Computed values

A (101̄0)-oriented surface of Cd₂HgO₃ (space group R3̄m, no. 166) (3.9 Å thin film) was studied in DFT (PBEsol), where its work function equals 5.02 eV.
Within HSE06+D3, In₂STe₄ (space group C2/m, no. 12) is found to have a volume of 32.8 Å³ per atom.